{"compound": "VAl", "space_group": "R-3m", "method": "LDA", "remark": "doubtful: it includes the strain energy of another functional's geometry", "E_form [eV/atom]": 0.0}